Calculated properties

AlCl3/Al-terminated θ-CuAl2(001) with 2.2 acac nm⁻² preadsorbed, 1.83 nm² cell, acac: acetylacetonate by RPBE//rev-vdW-DF2 (remark: the same calculation in rev-vdW-DF2 missed its lab check on clean surfaces; the surface itself rearranges; the layer rearranges into a lower form than its reference; the clean surface's cell may differ in width) -> adsorption energy difference from the bare surface (positive if weaker) 0.63 eV
OH-covered a-InGaZnO4 with 6.9 OH nm⁻², reaction O-H* + O-SiH2I* → (O)2SiH2* + HI (later ligand exchange; following O-H* + SiH2I2 → O-SiH2I* + HI; the grafted Si is bonded to one O of the surface), surface supercell of 1.16 nm² by ωB97M-V//r2SCAN+rVV10 (remark: not checked against measurements; one patch of a glass that a learned potential made) -> net reaction energy to the desorbed, separated products 0.35 eV, energy of reaction to the adsorbed products (desorption not included) -0.08 eV, desorption energy of the gaseous product 0.42 eV